Calculated properties

TiSi2 (P3212), As substituting for Ti, 1 in 9 by mBEEF (remark: doubtful: it includes the strain energy of another functional's geometry) -> substitution energy E_sub 3.96 eV
orthorhombic Ge3Si (Pmmn, orthorhombic), Sn replacing Si (Sn_Si), doped with 25% tin by HSE06 -> calculated largest energy gap near the Fermi level 0.609 eV, calculated gap between the highest occupied and lowest unoccupied levels 0.609 eV
tetragonal Mo5WTa (I4mm, tetragonal), neutral Ta-on-Mo antisite (Ta_Mo) (site 5 of 5), vs. pure elements, 35 atoms/cell by HSE06 (remark: doubtful: it includes the strain energy of another functional's geometry) -> formation energy -0.07 eV
cubic InAgLaMg (F-43m, cubic), (110) slab, slab thickness = 7.7 Å by r2SCAN -> WF 3.50 eV
cubic AlZnY2 (Fm-3m, cubic), Ga replacing Zn (Ga_Zn), site fraction 1/8 by HSE12 -> DOS within ~0.4 eV of EF 0.406 states/eV per atom
tetragonal CuPt4 (I4/m, tetragonal) by r2SCAN+SOC -> calculated band gap 0.00 eV
tetragonal Al5Ni4Nb (P4/mmm, tetragonal), (110) slab, slab thickness = 8.1 Å by HSE06 -> WF 4.63 eV
Ba2Sr2SnS5 (Cm) by PET-OMat-S (machine-learned potential) -> heat of formation -1.76 eV/atom